Calculated properties

At the r2SCAN level, the FeHfGe(001) surface (I4/mmm) (d_slab = 19.7 Å) shows a magnetization M of 0.83 μ_B/atom.

At the optB88-vdW level, CoMoNbTi (F-43m) shows an electronic density of states near the Fermi level (within about 0.4 eV) of 0.721 states/eV per atom.

At the r2SCAN level, IrSrO4 (C2/c) shows an electronic density of states near the Fermi level (within about 0.4 eV) of 0.717 states/eV per atom.

At the HSE03+SOC level, the InAgLaMg(110) surface (F-43m) (d_slab = 7.7 Å) shows a computed band gap of 0.00 eV.

At the GAM level, a (100) film of SrAu2Al2 (about 9 Å thick (on the ordered crystal's own axes), with In for the outermost Al) shows an electronic density of states near the Fermi level (within about 0.2 eV) of 0.586 states/eV per atom.

According to OFR2, Mo6W5Ta (Immm) has an electronic density of states near the Fermi level (within about 0.4 eV) of 0.483 states/eV per atom.

According to HSE06, Ga replacing Au (Ga_Au) in Au4Pd2Ca (I4/mmm) (1 out of 16) has an electronic density of states near the Fermi level (within about 0.4 eV) of 0.241 states/eV per atom.

At the mBJ level, AuAgCaSiS4 (C2) shows a threshold energy for strong absorption (10 per micrometer) of 3.440 eV, a reflectance (589 nm) of 17.67 %, a refractive index at 589 nm of 2.450, an absorption index k at 589 nm of 0.008, a refractive index at 193 nm of 2.290 and an absorption index k at 193 nm of 1.479.

According to r2SCAN, a neutral Sn antisite on the Al site (Sn_Al) in SnAl2Ag9 (P4/mmm) (24 atoms per supercell) has a mean outward NN displacement Δr around the defect of 0.052 Å and a maximum atomic displacement in the host lattice of 0.083 Å.

At the PET-OMat-S (machine-learned potential) level, the Al2Ga2BAs5(11-20) surface (R3m) (d_slab = 3.9 Å) shows a surface energy per unit area of 0.42 J/m^2.

At the PBEsol+SOC level, Au replacing Hg (Au_Hg) in orthorhombic HgO (1 out of 16) shows a total spin magnetic moment of the cell of 0.941 μB, a maximum local spin moment of 0.340 μB and a largest orbital moment magnitude on any atom of 0.076 μB.

At the r2SCAN level, Al replacing Pt (Al_Pt) in PtRh2 (P-3m1) (1 out of 9) shows a substitution energy of -2.55 eV.